Calculated properties

r²SCAN predicts that La₃Ga₂AlCr₂O₁₂ (space group P1, #1) has a crystallographic density Dx of 6.50 g/cm^3, a formation energy with respect to competing phases of 102 meV atom⁻¹ and a cohesive energy of 6.02 eV per atom.
r²SCAN predicts that SiB (space group P6₃/mmc, #194) has a crystallographic density Dx of 3.13 g/cm^3, a formation energy with respect to competing phases of 756 meV atom⁻¹, a cohesive energy of 4.70 eV per atom and a density of states at the Fermi energy of 0.37 per eV per atom.
r²SCAN gives rhombohedral Al₄C₃ a crystallographic density Dx of 2.99 g/cm^3, a formation energy with respect to competing phases of -224 meV atom⁻¹ and a cohesive energy of 5.54 eV per atom. As measured, it has a density of 2.95 g/cm³ (D71).
r²SCAN gives Co₃Ni₂Pt₃Cu (space group C2, #5) a crystallographic density Dx of 13.86 g/cm^3, a formation energy with respect to competing phases of 58 meV atom⁻¹, a cohesive energy of 5.01 eV per atom and a density of states at the Fermi energy of 0.64 per eV per atom.
r2SCAN+U gives K₂Ti₄O₉ (space group P2₁/m, #11) a crystallographic density Dx of 3.27 g/cm^3 and a formation energy with respect to competing phases of 5 meV atom⁻¹.
r2SCAN+rVV10 predicts that Ir₄Ge₅Te₃ (space group P1, #1) has a crystallographic density Dx of 10.69 g/cm^3, a formation energy with respect to competing phases of 68 meV atom⁻¹, a cohesive energy of 5.16 eV per atom and a density of states at the Fermi energy of 0.23 per eV per atom.
r2SCAN+rVV10 gives In₄Ge(PF₆)₄Cl₂ (space group C2, #5) a crystallographic density Dx of 3.34 g/cm^3, a formation energy with respect to competing phases of 70 meV atom⁻¹ and a cohesive energy of 3.99 eV per atom.
r²SCAN gives KNaZnIn₂O₅ (space group P3m1, #156) a crystallographic density Dx of 5.54 g/cm^3, a formation energy with respect to competing phases of 14 meV atom⁻¹ and a cohesive energy of 4.03 eV per atom.
optB86b-vdW predicts that PF₃ (space group P2₁3, #198) has a crystallographic density Dx of 2.00 g/cm^3 and a formation energy with respect to competing phases of 8 meV atom⁻¹.
r²SCAN gives LiBe₂BO₄ (space group I4̄2m, #121) a crystallographic density Dx of 2.99 g/cm^3 and a cohesive energy of 6.08 eV per atom.
PBEsol gives BaN₄ (space group I4/mmm, #139) a crystallographic density Dx of 3.65 g/cm^3, a formation energy with respect to competing phases of 72 meV atom⁻¹ and a density of states at the Fermi energy of 0.65 per eV per atom.
r²SCAN predicts that Sc₆HfTa₂C₆N₃ (space group P3̄1m, #162) has a crystallographic density Dx of 7.22 g/cm^3, a formation energy with respect to competing phases of 31 meV atom⁻¹, a cohesive energy of 7.16 eV per atom and a density of states at the Fermi energy of 0.16 per eV per atom.